At the r2SCAN level, InAuZn₂O₄ (P6̄m2, #187) shows a formation enthalpy of -1.41 eV/atom.

According to r2SCAN+rVV10, Ta₃Te₅ (C2/m, #12) has a formation enthalpy of -0.41 eV/atom.

At the r2SCAN level, Pd₃CoFeGe₃ (P3̄1m, #162) shows a formation enthalpy of -0.26 eV/atom.

At the r2SCAN+rVV10 level, Ru3Bi5 (P-1) shows a formation enthalpy of 0.06 eV/atom.